Simulation summary

Calculations on CaPd(BO3)2 in R-3 with r²SCAN yield a field gradient Vzz (Ca) of -2.95 ×10²¹ V/m², a field gradient's asymmetry (Ca) of 0.00, a quadrupole coupling size (Ca) of 2.91 MHz, a highest NQR line (Ca) of 0.624 MHz, a field gradient Vzz (B) of 2.72 ×10²¹ V/m² and a field gradient's asymmetry (B) of 0.00. With r²SCAN, we obtain for Cr2NiRu in I4/mmm a permittivity at 633 nm (ε1) of 0.60 and a permittivity at 633 nm (ε2) of 30. With r²SCAN, we obtain for RbAcPd6O8 in Pm-3 a formation energy of -1.1 eV/atom. Calculations on Na6RuF12 in P-1 with r²SCAN yield a nearest neighbours (Ru–F) of 1.87 Å, a nearest neighbours (F–F) of 2.01 Å and a nearest neighbours (Na–F) of 2.15 Å. Calculations on Sc2Hf3TaN6 in C2/m with r²SCAN yield a mean Bader charge (Sc) of 1.76 e, a mean Bader charge (Hf) of 2.11 e, a mean Bader charge (Ta) of 1.90 e and a mean Bader charge (N) of -1.96 e. With r²SCAN, we obtain for Ni2MnAl in P4/mmm a field gradient Vzz (Ni) of 2.77 ×10²¹ V/m², a field gradient's asymmetry (Ni) of 0.00, a quadrupole coupling size (Ni) of 10.9 MHz, a highest NQR line (Ni) of 5.43 MHz, a field gradient Vzz (Mn) of -2.27 ×10²¹ V/m² and a field gradient's asymmetry (Mn) of 0.00. With r²SCAN, we obtain for Pt2ZrGe in Cmcm a bulk modulus of 195 GPa. With r²SCAN, we obtain for Nb6PtC4 in Cmcm a mean interband ε2 from 800 to 2500 nm of 47. With r²SCAN, we obtain for Ca3Ga2Al3 in P6_3/mmc a permittivity at 633 nm (ε1) of 0.51 and a permittivity at 633 nm (ε2) of 20. Calculations on Pd3Au2Sn8 in Cmmm with r²SCAN yield an absorption of a small sphere in water (400 to 700 nm) of 17 μm²/μm³ and an absorption of a small sphere in water (700 to 1350 nm) of 2.3 μm²/μm³. With r2SCAN+U, we obtain for NaZnVCl6 in P-31c a magnetic moment of 0.0 μB/atom. Calculations on CdPtPuO6 in P-31c with r²SCAN yield a magnetic moment of 0.0 μB/atom.